We ran r2SCAN+SOC on Si_Mo[0] (next to 9 Ge and 1 Si) in ordered W0.25Mo0.75Ge1.25Si0.75 (space group P4mm) (pure-element reservoirs, 48-atom supercell) (remark: doubtful: it includes the strain energy of another functional's geometry) and found that its E_form is 4.8 eV. We ran HSE06 on Cd_Al in Al4CuMo (space group I4/mmm) (1/16 substitution) and found that its electronic density of states near the Fermi level (within about 0.4 eV) is 0.135 states/eV per atom. When the (010) surface of SnBi2FeO6 (space group P2_1/c) (12.0 Å slab) is calculated with PBEsol, the ionization energy is 4.1 eV. When V_Ni[0] (11-fold site) in Ni6HfSi4 (space group P-6m2) (pure-element reservoirs, 33-atom supercell) is calculated with r2SCAN, the E_form is 1.7 eV. We ran HSE06 on the (111) surface of L12 PtNi3 (space group Pm-3m) (4.2 Å film) and found that its calculated band gap E_g is 0.0 eV. We ran LDA on the (110) surface of Ga5FeRu4 (space group P4/mmm) (8.4 Å slab) (remark: doubtful: it includes the strain energy of another functional's geometry) and found that its surface formation energy is 2.1 J/m2. We ran PBEsol on Ru_i[0] in RhRuLaAs2 (space group I-4m2) (25-atom host supercell) and found that its electronic density of states near the Fermi level (within about 0.4 eV) is 0.540 states/eV per atom. When the (11-20) surface of ordered Mg0.25Hg0.25Zn0.5Te (space group P3m1) (4.4 Å slab) is calculated with PBEsol, the calculated lowest direct band-gap energy E_dir is 2.360 eV. We ran HSE06 on the (100) surface of SrInN (space group P4/nmm) (7.7 Å film) (remark: doubtful: the gap is so narrow that the bands may be crossed or inverted) and found that its calculated band gap E_g is 0.1 eV. We ran r2SCAN on ordered LaZn2Ga0.5Al1.5 (space group C222) and found that its electronic density of states near the Fermi level (within about 0.4 eV) is 0.285 states/eV per atom. When CuNiCo2 (space group R3m) is calculated with EAM (force field), the modulus of rigidity (Hill average) is 67.73 GPa, the Young's modulus E in the Hill approximation is 177.9 GPa, the elastic constant C11 is 277.8 GPa, the elastic constant C12 is 114.2 GPa, the elastic constant C13 is 88.61 GPa and the elastic constant C33 is 293.0 GPa. When the (101) surface of Nb2TaGe2 (space group P4/mbm) (9.4 Å slab) is calculated with HSE06 (remark: doubtful: it includes the strain energy of another functional's geometry), the surface formation energy is 2.3 J/m2.